{"compound": "H interstitial defect in amorphous InGaZnO₄, cooling rate = 270 K/ps", "system": "mean over sites", "method": "r²SCAN", "remark": "a learned potential made the glass; not checked against measurements; the RPA puts such levels lower in energy", "E_c − E(+1/-1) (q = -1: hydride only) [eV]": -0.95}